Computed values

Within optB88-vdW//rev-vdW-DF2, N2H4 adsorbed on Ir(211) precovered with 1.6 (Cp) per nm² (1.82 nm² cell) (remark: the same calculation in rev-vdW-DF2 missed its lab check on clean surfaces) is found to have an energy of adsorption (negative = exothermic) of -1.57 eV.
Within RPBE on rescaled r2SCAN geometries, a self-supporting film (orientation (100), thickness 0.22 nm) of cubic TaN (Fm-3m) (number of atomic layers N = 1) (remark: not checked against measurements) is found to have a per-atom excess energy E_exc vs. bulk (0 K) of 0.841 eV/atom and an effective surface energy γ_eff at 0 K (excess energy per nominal area) of 1.37 J m⁻².
the product complex of the gas-phase ligand exchange InHF2 + BH3 → InH2F + BH2F (singlet) was studied in ωB97X-D3(BJ), where its entropy relative to the separated reactants at 298 K and 1 bar equals -155.3 J/(mol K), its d(F–B) of the additional bond between the reactants equals 1.51 Å, its F-B MBO (additional reactant–reactant bond) equals 0.69 and its sum of Hirshfeld charges on the atoms of the first reactant equals 0.19 e.
Within r2SCAN on HSE06 geometries, the complex formed by a Ge-for-Y substitution and a Zr-for-Y substitution in bixbyite Y2O3 (charge +1, spin 1/2, on the Y site with 6 O at a mean 2.28 Å and the Y site with 6 O at a mean 2.28 Å, about C1 symmetry, nucleus: O with 1 Ge at 1.90 Å and 3 Y at 2.37 to 2.52 Å, 1.9 Å from the atom with the most spin) (remark: this charge is never the stable one; in a test radical the isotropic part was over 25% off the all-electron value) is found to have an isotropic part of the ¹⁷O hyperfine tensor of -86.9 MHz and an anisotropic ¹⁷O hyperfine coupling constant b (A∥ = a + 2b) of -19.8 MHz.